DFT results

Crystal & Symmetry & Functional & E$_{surf}$ [J/m2] \\
\hline
Ti$_{4}$CuO$_{2}$(001) surface & Cmcm & r2SCAN & 1.84 \\
In$_{2}$SnTe(102) surface & I$\bar{4}$2d & r2SCAN & 0.42 \\
yttrium zirconate(111) surface & Cm & r2SCAN & 1.05 \\
Zr$_{3}$O(01$\bar{1}$2) surface & R$\bar{3}$m & r2SCAN & 1.80 \\